Computed values

Q: What does PBEsol ΔSCF on r2SCAN geometries give for an Au-for-Zr substitution (Au_Zr) in monoclinic zirconia (charge -1, atom: Au with 4 O at 1.96 to 2.03 Å, part of the defect) (remark: such values missed their lab check, which had only other elements; the frozen core may make Au's shifts too large)?
A: The core-level Au 4f binding-energy shift (relative to Au on Zr's site at charge -3) is 2.41 eV.